amorphous In-Ga-Zn-O (In:Ga:Zn = 5:1:3), In atom (bonded to 6 O; 2.69 Å from the defect) (the higher in coupling of 2 such) at interstitial H (charge +1; as a hydroxyl; nearest metals Zn at 2.2 Å, Ga at 2.5 Å, In at 2.7 Å, In at 2.7 Å and In at 2.7 Å); r2SCAN meta-GGA (remark: such values missed their lab check, which had only other elements; a learned potential made the glass; the structure isn't a minimum in HSE06); ¹¹⁵In NMR quadrupolar coupling parameter C_Q: 226 MHz; EFG asymmetry parameter η: 0.77
alpha-cristobalite SiO2(101) with 4.9 surface hydroxyls per nm² present as single silanols, reaction O-H* + HfCl4 → O-HfCl3* + HCl, supercell area of 1.63 nm²; r2SCAN+rVV10 (remark: this method missed its lab check on barriers; a higher saddle may lie on the way); activation energy from the adsorbed state: 0.39 eV; transition-state level, with the zero of energy at the separated reactants: -0.80 eV
the gas-phase dissociation HfBr(NMe2)2 → HfBr(NMe2) + NMe2; PBE0-D3(BJ)//ωB97X-D3(BJ) (remark: not checked against measurements; the spin-orbit correction may lower a closed shell slightly too much); dissociation energy at 0 K: 3.92 eV
InGaZnO4 in P2/m, vacancy of In, with its cations ordered, on the In site with 6 O neighbours at a mean 2.19 Å, net spin 2 μB at charge -1 and 1 μB at charge -2; DD-r2SCAN (remark: one charge is never the lowest (negative U); such values missed their lab check); emission bandwidth at 0 K for electron capture by a center of charge -1: 0.52 eV; free-to-bound emission linewidth at 0 K (hole capture in charge state -2): 0.48 eV
amorphous In-Ga-Zn-O (In:Ga:Zn = 3:1:2), O atom (bonded to 1 In, 1 Ga and 1 Zn; 3.96 Å from the defect) at interstitial H (charge +1; as a hydroxyl; nearest metals Ga at 2.7 Å, In at 2.8 Å, In at 2.8 Å, In at 2.8 Å and Zn at 2.9 Å); r2SCAN meta-GGA (remark: such values missed their lab check; a learned potential made the glass; includes a lasting rearrangement of the glass); ¹⁷O quadrupole coupling C_Q (eQV_zz/h): 2.57 MHz; EFG asymmetry parameter η: 0.59
5-monolayer WS2 film with AbA BaB AbA BaB AbA stacking order, stacking listed bottom to top, anions in uppercase; r2SCAN+rVV10 (remark: not checked against measurements); mean electrostatic potential at the atomic positions in layer 2 referenced to that in layer 1 (bottom layer counted first): 6.9 mV; electron transfer into layer 2 from the underlying layer 1: -0.07 ×10¹² cm⁻²; mean electrostatic potential at the atomic positions in layer 3 referenced to that in layer 2 (bottom layer counted first): 0.3 mV; electron transfer into layer 3 from the underlying layer 2: 0.00 ×10¹² cm⁻²; mean electrostatic potential at the atomic positions in layer 4 referenced to that in layer 3 (bottom layer counted first): -0.3 mV; electron transfer into layer 4 from the underlying layer 3: 0.00 ×10¹² cm⁻²
H-covered Si(100)-p(2×1) with all dimers doubly occupied (one H per dimer Si), surface Si atom (bonded to 3 Si, and to Ga of the adsorbate; level with the adsorbate-free surface's top heavy atom) beside the adsorbed product of the step Si-H* + GaMe3 → Si-GaMe2* + CH4, adsorbate coverage of 0.85 per nm²; r2SCAN on r2SCAN+rVV10 geometries (remark: the product may have lower forms); ground-state Bader charge of Si: -0.02 e; q_Bader(Si) with the core hole (hole charge included): -1.30 e
CH2CHN(CH2)CH2 adsorbed on the (111) facet of NiSi2 with Si as the terminating layer; rev-vdW-DF2; adsorbate net charge from Bader charge analysis: -1.18 e; work-function difference between the surface with and without the adsorbate, one adsorbate per 1.15 nm²: -0.94 eV; wavenumber of the stiffest harmonic adsorbate mode: 3069 1/cm
4H-SiC in P6_3mc, vacancy-assisted diffusion of substitutional Sb on Si sites, path: the lowest for long-range travel, charge -2; HSE06 hybrid DFT (remark: a rival form or path lies close; not checked against measurements); migration volume (positive if pressure raises the barrier): -2.7 Å³
hydrogen interstitial (H_i) in amorphous Ga-Zn oxide with Ga:Zn = 5:1, sample #2, 174 atoms; HSE06 hybrid DFT (remark: a learned potential made the glass; the activation energy is too high, to judge by measurements); long-range migration barrier from the lowest-energy site, charge state +1: 0.94 eV
Mg-doped polar orthorhombic ZrO2 (Pca2₁) with Mg on 3.12% of cation sites and charge-compensating vacancies on 1.56% of O sites, lattice-matched to the polar phase's (111) plane under -2% biaxial strain, own minimum-energy orientation, cation disorder from a single Zr31MgO63 SQS; HSE06 on r2SCAN+rVV10 geometries (remark: not checked against measurements); calculated band gap (counting any defect levels): 5.17 eV
gaseous triethoxoantimony (Sb(OEt)3), C atom (bonded to 3 H and C; one of 3 alike), isolated molecule; HSE06 ΔSCF on r2SCAN+rVV10 geometries (remark: its lab check passed, but lacked some of these elements); C 1s core ionization energy (vacuum-level reference, calibrated using one measured peak): 290.44 eV; ΔBE(C 1s) vs. gas-phase CH4 (reference C bonded to 4 H): -0.40 eV
gas-phase reaction [Cu(triaz)]2 → 2 Cu(triaz), triaz: 1,3-diisopropyltriazenido; a collision-limit estimate on ωB97M-V//PBE0-D3(BJ) (remark: not checked against measurements; the functionals disagree widely); log10(k∞,max/s⁻¹) at 200 °C: -23.0; log10(k∞,max/s⁻¹) at 300 °C: -15.2; log10(k∞,max/s⁻¹) at 400 °C: -9.8
(0001) face of ruthenium with 25% of its hcp hollows filled by oxygen in a 2×2 superstructure, O atom (in OS; bonded to S, and to Ru of the surface) of reacted SOCl2 (split into OS (on Ru) and 2 × Cl (on Ru)), adsorbate coverage of 0.99 per nm²; r2SCAN on r2SCAN+rVV10 geometries (remark: other products may be lower); ground-state Bader charge of O: -1.06 e; q_Bader(O) with the core hole (hole charge included): -0.72 e; adsorbate's uptake of Bader electrons in response to core ionisation (overstates the charge transfer): 0.84
CH3-covered Sc/Si-terminated ScSi(010) (c < a < b setting), A = 1.16 nm²; RPBE//rev-vdW-DF2 (remark: not checked against measurements; the surface itself rearranges); mean energy of adsorption per adsorbed species at 10.3 nm⁻² (more negative = stronger binding, zero = unbound): -1.06 eV; mean energy of adsorption per adsorbed species at 11.2 nm⁻² (more negative = stronger binding, zero = unbound): -0.88 eV
thermal ALD of NiAl on Al/Ni-terminated NiAl(110) from Ni(acac)2, then Al(N(CH3)2)3, then H2, doses: 10 Pa for 2 s then 100 Pa for 10 s then 100 Pa for 10 s, with 5 s purges, acac: acetylacetonate; a mean-field microkinetic model on rev-vdW-DF2 (worse than guessing on published processes) (remark: this model missed its lab check; the model has no sink for the precursor's carbon, so any that stays limits growth; saturation is unsure, as dense layers rebuild the surface; no growth of NiAl, with solid Al2O3 favoured; that may be false, as this functional puts deposition too far uphill; not yet steady); net number of Al atoms deposited per unit area per cycle at 200 °C: 0.00 atoms/nm²; net number of Ni atoms deposited per unit area per cycle at 200 °C: 0.043 atoms/nm²; net number of Al atoms deposited per unit area per cycle at 300 °C: 0.037 atoms/nm²; net number of Ni atoms deposited per unit area per cycle at 300 °C: 0.14 atoms/nm²
tetragonal PbTiO3 in P4mm, Co interstitial; DD-RSH-CAM; nearest-neighbour distance d_NN of Co (neighbour: O), charge +3: 1.80 Å; nearest-neighbour distance d_NN of Co (neighbour: O), charge +2: 1.95 Å; nearest-neighbour distance d_NN of Co (neighbour: O), charge +1: 1.95 Å
hydroxylated α-Al2O3 (0001) facet with bridge-bonded OH at a surface concentration of 15.3/nm², B atom (bonded to 3 Br, and to O of the surface) of intact adsorbed BBr3, adsorbate coverage of 0.73 per nm²; r2SCAN+rVV10 (remark: a bond of the surface opens); smallest bond length d(B–Br): 2.05 Å; largest bonded B–Br distance: 2.07 Å; B–O(surf) bond length: 1.45 Å; height above the topmost non-hydrogen atom of the adsorbate-free surface: 2.0 Å
wurtzite GaN with Sc on 16.7% of the cation sites, (0001) film at +3% biaxial strain, one quasi-random Ga40Sc8N48 cell, single domain; r2SCAN+rVV10 (remark: not checked against measurements); piezoelectric stress constant e33: 1.91 C/m²; piezoelectric stress constant e31: -0.27 C/m²; piezoelectric stress constant e15: -0.12 C/m²; e31,f: -1.06 C/m²
2H-WSe2, C substitutional on W; r2SCAN+rVV10 with HSE06 band edges; (0/-1) charge transition level above the VBM: 0.70 eV; (0/-1) charge transition level below the CBM: 0.80 eV; (-1/-2) charge transition level above the VBM: 1.08 eV; (-1/-2) charge transition level below the CBM: 0.42 eV
polar orthorhombic HfO2 in Pca2_1, C substitutional on O, charge -1, spin 1/2, on the O site with 4 Hf at a mean 2.18 Å, about C1 symmetry, nucleus: Hf with 6 O at 2.09 to 2.31 Å and 1 C at 2.21 Å, 2.21 Å from the atom with the most spin; HSE06 hybrid DFT (remark: the electron may be partly the host's own); N↑ − N↓ in the atom's Voronoi cell: 0.041 electrons; l = 0 projected spin population in the atom's PAW sphere: 0.002 electrons; site-projected net spin of p character (PAW sphere): 0.006 electrons; N_d↑ − N_d↓ in the atom's PAW sphere: 0.029 electrons
clean copper (111) surface, methoxo(methyl)bis(methylcyclopentadienyl)hafnium adsorbed on a full inhibitor layer of acetic acid (bound by AcOH → C2H3O2* + ½ H2; 6.7 per nm²), less one molecule per cell,, supercell area of 1.48 nm²; transition-state theory on r2SCAN+rVV10 (remark: not checked against measurements; the inhibitors move aside, over an unknown barrier; with estimated vibrations); Arrhenius activation energy of molecular desorption at 250 °C: 0.66 eV; log10(A_des / s⁻¹) for molecular desorption at 250 °C: 18.8; base-10 logarithm of the rate constant for desorption of the intact molecule in s⁻¹ at 150 °C: 10.9; base-10 logarithm of the rate constant for desorption of the intact molecule in s⁻¹ at 250 °C: 12.4
Os in P6_3/mmc, freestanding 1.78-nm-thick (11-20)-oriented thin film, 13-layer slab; r2SCAN meta-GGA (remark: the relaxation wasn't fully converged; magnetic here, unlike the bulk, perhaps spuriously; functionals differ widely on its moments); maximum atomic magnetic moment: 0.54 μ_B; min. on-site moment μ_min (negative if antiparallel to μ_max): -0.01 μ_B; summed site magnetic moments Σm_i per 26-atom cell: 2.46 μ_B
C54 TiSi2 in Fddd, S substitutional on Si; r2SCAN meta-GGA (remark: not checked against measurements); relaxation volume: -0.7 Å³; dE_f/dε for biaxial strain in the (001) plane, tension positive: 2 meV/%; strain derivative of the defect formation energy under uniaxial tension along [100]: 2 meV/%
transfer of one O atom from adsorbed CH3C(O)2CHC(CH3)O to the Ir(211) surface to leave adsorbed acetylacetonate, acac: acetylacetonate; r2SCAN+rVV10//rev-vdW-DF2 (remark: the same calculation in rev-vdW-DF2 missed its lab check); forward activation barrier from the adsorbed reactant: 0.26 eV
perovskite SrTiO3, (001) film clamped to the lattice of CaRuO3, space group I4cm, pseudocubic axes a ≤ b; r2SCAN+rVV10 (remark: not checked against measurements; omits the quantum motion that keeps real SrTiO3 non-polar); mean Ti polar displacement ⟨u_a⟩: 0.000 Å; average Ti polar off-centering along b: 0.000 Å; site-averaged Ti polar displacement δ_c: 0.111 Å
the reaction C6H6* → cyclo[CCHCHCHCHCH]* + H* on Al-terminated Al3Ti(110); rev-vdW-DF2; transition-state C–H bond length for the bond being broken: 1.62 Å; imaginary frequency of the transition state (magnitude, rigid slab): 863 1/cm; net Bader charge of the adsorbate at the transition state: -1.54 e; ZPVE correction to the forward barrier height: -0.25 eV
gas-phase reaction Al(dmap)Cl2 → Al(CH3N(CH2)CH3)Cl2 + CH3CHO, dmap: 1-dimethylamino-2-propoxide; rev-vdW-DF2//PBE0-D3(BJ) (remark: the same calculation in ωB97M-V missed its lab check on main-group barriers; the saddle lies below the separated products); Eyring activation enthalpy at 298 K (single step): 238.8 kJ mol⁻¹
gas-phase dissociative ionization e⁻ + Me-amd → CH3NC(CH3)N + CH3⁺ + 2 e⁻, parent molecule: the neutral radical of the N,N'-dimethylacetamidinato ligand; ωB97M-V//ωB97X-D3(BJ) (remark: not checked against measurements); reaction threshold energy from thermochemistry at 0 K: 12.90 eV
amorphous In-Ga-Zn-O (In:Ga:Zn = 5:1:6), In atom (neighbours O at 2.06, 2.09, 2.15, 2.17 and 2.19 Å; nearest metal Zn at 2.98 Å; 2.52 Å from the defect) at interstitial H (charge +1; as a hydroxyl; nearest metals In at 2.5 Å, In at 2.7 Å, In at 2.7 Å, Zn at 2.8 Å and Zn at 3.0 Å); HSE06 ΔSCF on r2SCAN geometries (remark: not checked against measurements; a learned potential made the glass; without the cell's charged background, about 0.2 eV higher per unit of positive charge); ΔE_B(In 3d) with respect to the pristine-film In average: 0.19 eV
amorphous In-Ga-Zn-O (In:Ga:Zn = 2:3:1), Zn atom (bonded to 3 O; to 4 O without the defect; 2.47 Å from the defect) at an O vacancy holding two H (charge +2; as one H on metal and a hydroxyl; the missing O was bonded to 2 In, 1 Ga and 1 Zn; nearest metals Ga at 1.8 Å, In at 2.2 Å, Zn at 2.5 Å, In at 2.5 Å and In at 3.6 Å); r2SCAN meta-GGA (remark: such values missed their lab check; a learned potential made the glass); ⁶⁷Zn C_Q: 48.6 MHz; EFG asymmetry parameter η: 0.44
wurtzite GaN with Zn on 2.08% of the cation sites and O on 2.08% of the anion sites, stress-free, one quasi-random Ga47ZnN47O cell, single domain; DFT-LDA (remark: the same calculation in r2SCAN+rVV10 missed its lab check); piezoelectric modulus d33: 2.8 pm/V; piezoelectric modulus d31: -1.5 pm/V; piezoelectric modulus d15: -3.4 pm/V; d33,f of a substrate-clamped film along the c axis: 2.03 pm/V